DFT results

compound  space group  case  theory  remark  result
GeSi₃  P3m1  V_Ge⁰ (next to 1 Ge and 3 Si), 36-atom cell  PW91  doubtful  net spin moment of the cell 0.350 μB; largest spin moment on one atom 0.025 μB
Br₆Mg₂V  P-31m  Zn_Mg, 1 in 6  PBEsol  -  net spin moment of the cell 9.001 μB; largest spin moment on one atom 2.575 μB
orthorhombic Ca₂Si  Pnma  V_Ca⁰ (3-fold site), 24-atom cell  PBEsol  doubtful: the moment doesn't fit the electron count, so bands are partly filled on this k-mesh  net spin moment of the cell 0.530 μB; largest spin moment on one atom 0.040 μB
CO₆Si₂  C2  B_C, 16.7% B  PBEsol+D3(BJ)  -  net spin moment of the cell 0.996 μB; largest spin moment on one atom 0.207 μB
β-Si3N4  P63/m  neutral Si vacancy, 28-atom cell  PBE  -  net spin moment of the cell 3.936 μB
GeN₄Si₂  P1  Sb_Ge (site 2 of 4), 1 in 4  AM05  -  net spin moment of the cell 0.998 μB; largest spin moment on one atom 0.221 μB
In₂Mn₂O₇  Fd-3m  V_Mn⁰, 44-atom cell  PBE  -  net spin moment of the cell 17 μB; largest spin moment on one atom 2.418 μB
O3-CrKS₂  -  Sr_K, 25% Sr  mBJ  doubtful: the moment doesn't fit the electron count, so bands are partly filled on this k-mesh  net spin moment of the cell 11.64 μB; largest spin moment on one atom 3.034 μB
GaAlAsSb  Pmm2  Fe substituting for Ga, 25% Fe  HSE06  doubtful: the k-mesh, or the interpolation on it, may be too coarse  net spin moment of the cell 3 μB
YInO3  R32  P substituting for O (site 1 of 2), 1 in 18  PW91  -  net spin moment of the cell 1 μB; largest spin moment on one atom 0.273 μB
MoO₅P  P4/n  P_Mo⁰, 28-atom cell  PBE  -  net spin moment of the cell 3 μB; largest spin moment on one atom 0.381 μB
AsGaIn₂P₂  P3m1  Pb_In (site 4 of 4), 1 in 12  r2SCAN+D3(BJ)  doubtful  net spin moment of the cell 0.375 μB; largest spin moment on one atom 0.047 μB
rutile GeO₂  P4₂/mnm  Fe_Ge, 1 in 8  PBE  -  net spin moment of the cell 2 μB; largest spin moment on one atom 1.687 μB
ScInN2  P2/m  C substituting for N (site 3 of 4), 1 in 12  r2SCAN  -  net spin moment of the cell 0.971 μB; largest spin moment on one atom 0.256 μB
Mg₂O₅Zn₃  Imm2  V_Zn⁰ (site 1 of 2), 30-atom cell  PBEsol  -  net spin moment of the cell 2 μB; largest spin moment on one atom 0.278 μB
gamma-Mg₂O₄Si  -  Ag_Mg, 1 in 16  PBE+D3(BJ)  -  net spin moment of the cell 1 μB; largest spin moment on one atom 0.380 μB
W2Se3Te  P3m1  P substituting for Te, 1 in 4  r2SCAN+rVV10  doubtful: the moment doesn't fit the electron count, so bands are partly filled on this k-mesh  net spin moment of the cell 0.875 μB; largest spin moment on one atom 0.120 μB
Hg₂Mg₂Se₃Te  R3m  P_Se (site 2 of 3), 1 in 12  r2SCAN  doubtful: the moment doesn't fit the electron count, so bands are partly filled on this k-mesh  net spin moment of the cell 0.556 μB; largest spin moment on one atom 0.076 μB
NbO₈TaY₂  C2  Nbᵢ⁰, 24-atom cell  RPBE  -  net spin moment of the cell 1 μB; largest spin moment on one atom 0.290 μB
BrH₂LiO  Cmcm  Se_Br, 1 in 8  PBEsol  -  net spin moment of the cell 1 μB; largest spin moment on one atom 0.345 μB
cotunnite-type CaH2  Pnma  Lu substituting for Ca, 1 in 8  WC  doubtful  net spin moment of the cell 0.001 μB; largest spin moment on one atom 0.000 μB
GeSi11  Cm  neutral Si vacancy (site 9 of 11), 36-atom cell  r2SCAN  doubtful  net spin moment of the cell 0.500 μB; largest spin moment on one atom 0.138 μB
GeN₈Si₅  Pm  S_N (site 1 of 8), 1 in 16  PBE+D3  -  net spin moment of the cell 1 μB; largest spin moment on one atom 0.114 μB
CaH₈Mg₃  Immm  V_H⁰ (next to 1 Ca, 1 H and 2 Mg), 24-atom cell  PBEsol  -  net spin moment of the cell 1 μB; largest spin moment on one atom 0.071 μB